Task: estimate the harmonic transition-state theory on RPBE//rev-vdW-DF2 result for the reaction Si3H8* → SiH3SiH2* + SiH3* on Ni/Si-terminated NiSi(111) precovered with 2.6 PF3 per nm² (1.16 nm² cell) (remark: the layer rearranges into a higher form than its reference, and a lower one may exist; a lower path, on which other bonds change too, may exist).
Answer: lg(k_rev/s⁻¹) at 300 °C, site-normalised, unit coverages -9.9 and log10(sr) at 300 °C, with sr the reactive sticking coefficient without blocking by the layer -25.6

Task: estimate the harmonic transition-state theory on RPBE//rev-vdW-DF2 result for the reaction Ir(MeCp)* + O* → Ir(cyclo[C(CH2)CHCHCHCH])* + OH* on Ir(211) (remark: an adsorbate's ring lies on the surface, and has nearly left its metal).
Answer: lg(k_rev/s⁻¹) at 300 °C, site-normalised, unit coverages 2.0

Task: estimate the harmonic transition-state theory on rev-vdW-DF2 result for O₂_ad → 2 O_ad on Rh(111) with a preadsorbed O layer of 9.9 atoms nm⁻² (slab area 1.01 × 10⁻¹⁴ cm² per cell) (remark: this method missed its lab check on clean surfaces' barriers; the layer rearranges into a higher form than its reference, and a lower one may exist; the search may have missed a lower arrangement of the layer).
Answer: lg(k_rev/s⁻¹) at 300 °C, site-normalised, unit coverages -5.9